Simulation summary

ordered MoS0.5SeTe0.5 in #156, under biaxial strain of -1.6% in the (0001) plane / MACE-MPA-0+D3(BJ) (machine-learned potential) / lowest ω_opt(Γ) (< 0 if imaginary) 18.85 1/cm
MgGeN2 in R3m / PBE / lowest ω_opt(Γ) (< 0 if imaginary) 154.6 1/cm
HfPtSi in F-43m, on the lattice of TiPtSi / PBE / lowest ω_opt(Γ) (< 0 if imaginary) 212.6 1/cm / direction-averaged optical dielectric constant 14.63 / long-wavelength index of refraction (isotropic average) 3.825 / refractive index difference ne − no 0.000
cubic perovskite yttrium orthoaluminate / optB88-vdW / lowest ω_opt(Γ) (< 0 if imaginary) -59.84 1/cm
ordered ZnS0.625Se0.375 in #156 / Stillinger-Weber (force field) / lowest ω_opt(Γ) (< 0 if imaginary) 29.17 1/cm
ordered Cd0.5Hg0.5S in #156 / SevenNet-l3i5 (machine-learned potential) / lowest ω_opt(Γ) (< 0 if imaginary) 32.49 1/cm
antifluorite Li2Se in Fm-3m / PBEsol / lowest ω_opt(Γ) (< 0 if imaginary) 288.0 1/cm / direction-averaged optical dielectric constant 4.428 / long-wavelength index of refraction (isotropic average) 2.104 / refractive index difference ne − no 0.000
Al4N3P in P3m1 / PET-OMat-S (machine-learned potential) / lowest ω_opt(Γ) (< 0 if imaginary) 120.9 1/cm
SnSb2Te4, nanosheet / LDA / lowest ω_opt(Γ) (< 0 if imaginary) 34.18 1/cm
B2NP in #160 / MACE-MPA-0 (machine-learned potential) / lowest ω_opt(Γ) (< 0 if imaginary) 285.7 1/cm
Al2AsSb in R3m, +1.6% biaxial strain in the (10-10) plane / MACE-MPA-0+D3(BJ) (machine-learned potential) / lowest ω_opt(Γ) (< 0 if imaginary) 60.67 1/cm
TiTa in #123 / MACE-MPA-0 (machine-learned potential) / lowest ω_opt(Γ) (< 0 if imaginary) 70.20 1/cm
Hf2ZrSe6 in #162, at 6 gigapascals / PET-MAD-S 1.6+D3(BJ) (machine-learned potential) / lowest ω_opt(Γ) (< 0 if imaginary) 62.83 1/cm
PtAuSi2 in #11 / SevenNet-l3i5 (machine-learned potential) / lowest ω_opt(Γ) (< 0 if imaginary) 18.34 1/cm
Sr2Hg4CdSn in #166 / PET-OMAD-S (machine-learned potential) / lowest ω_opt(Γ) (< 0 if imaginary) 28.18 1/cm
Cd3ZnSe4 in Pm, at 8 GPa / Stillinger-Weber (force field) / lowest ω_opt(Γ) (< 0 if imaginary) 75.45 1/cm
CdHgZnSe3 in #156 / r²SCAN / lowest ω_opt(Γ) (< 0 if imaginary) 23.23 1/cm
InGaS2 in P4/mmm / SevenNet-l3i5 (machine-learned potential) / lowest ω_opt(Γ) (< 0 if imaginary) 63.09 1/cm
wurtzite mercury selenide in #186 / PBE+D3(BJ) / lowest ω_opt(Γ) (< 0 if imaginary) 17.21 1/cm
Mg3Zr2O7 in #139 / MACE-MPA-0 (machine-learned potential) / lowest ω_opt(Γ) (< 0 if imaginary) -238.8 1/cm
AgIn in #187 / PBEsol / lowest ω_opt(Γ) (< 0 if imaginary) 74.28 1/cm
AlB2N2P in #156 / PET-OMAD-S (machine-learned potential) / lowest ω_opt(Γ) (< 0 if imaginary) 204.1 1/cm
hcp cobalt, (0001)-plane biaxial strain: +3.6%, cell clamped out of plane / r²SCAN (remark: doubtful: the result may have an error that comes from the set-up or the analysis) / lowest ω_opt(Γ) (< 0 if imaginary) -326.6 1/cm
SnPtSe2S2, sheet, +3% biaxial strain in its plane / MACE-MPA-0+D3(BJ) (machine-learned potential) / lowest ω_opt(Γ) (< 0 if imaginary) 82.14 1/cm